Y₁₀Ge₃Si₃ in P-62m by r2SCAN, intrinsic part, bands filled at 300 K -> r²SCAN intrinsic SHC for a spin current polarized along its flow direction 25 ħ/e S/cm, spin Hall conductivity σSH from the r2SCAN meta-GGA -93 ħ/e S/cm
Cu2ZnSiTeS3 in Cm by Boltzmann equation in r2SCAN -> relative coherence contribution to the lattice thermal conductivity at 300 K (BTE, r2SCAN) 1.70 %, ratio of maximum to minimum directional lattice thermal conductivity at 300 K from the Boltzmann transport equation with the r2SCAN functional 1.27, minimum over directions of the lattice thermal conductivity κl at 300 K from r2SCAN Boltzmann transport 5.11 W/m·K, mean fractional phonon linewidth at T = 300 K from r²SCAN Boltzmann transport calculations 2.92 %, directionally averaged lattice contribution to the thermal conductivity at 300 K (DFT, r2SCAN) 5.65 W/m·K
RbSrNb₂O₆ in P4/mmm by r2SCAN, from the Fermi surface -> average plasma frequency 3.80 eV
CuAlSeS in I2₁2₁2₁ by derived from AMSET without the carriers' screening of phonons (r2SCAN's bands fitted to HSE06's, with spin-orbit coupling), and from the phonons' Boltzmann equation (r2SCAN) -> maximum p-type thermoelectric figure of merit at 600 K (κL scaled from 300 K) 0.339
NaCu₂Te₂ in P-3m1 by r2SCAN+rVV10 -> volume per atom 23.1 Å³ per atom
Rb₂LaCl₅ in Pnma by Boltzmann equation in r2SCAN -> relative coherence contribution to the lattice thermal conductivity at 300 K (BTE, r2SCAN) 33.91 %, ratio of maximum to minimum directional lattice thermal conductivity at 300 K from the Boltzmann transport equation with the r2SCAN functional 1.53, minimum over directions of the lattice thermal conductivity κl at 300 K from r2SCAN Boltzmann transport 0.46 W/m·K, mean fractional phonon linewidth ⟨Γ/ω⟩ at T = 300 K from r²SCAN 6.0 %, directionally averaged lattice contribution to the thermal conductivity at 300 K (DFT, r2SCAN) 0.552 W/m·K
Zn₂PI in I-42d by DFT (r2SCAN) -> shear modulus G 21 GPa, tensile modulus 54 GPa
Cu3TaTe4 in P-43m by DFT (r2SCAN) -> theoretical density 6.91 g/cc, energy above the convex hull of competing phases -92 meV/atom, cohesive energy 3.91 eV per atom